First-principles data

crystal & system & method & remark & Arrhenius activation energy of the reaction from the adsorbed state (400 °C) [eV] & log10 of the rate constant of the reaction from the adsorbed state in s⁻¹ (400 °C) & log10 of the reaction probability per collision (400 °C) \\
\hline
amorphous Al$_2$O$_3$ with 7.2 OH per 100 Å² of surface & reaction [C6H6N]* + MoO2Cl2 → Cl* + [C6H6N]MoO2Cl at a full inhibitor layer of aniline (bound by aniline + OH* → C6H6N* + H2O; 4.5 per nm²), 1.11 nm² cell, gas at 10 Pa & transition-state theory on rev-vdW-DF2//r²SCAN+rVV10 & not checked against measurements; from a constrained structure, not a true saddle; one patch of a glass that a learned potential made; the constraint may raise the top; the slab has a lower form; with estimated vibrations & 1.53 & 0.9 & -14.7 \\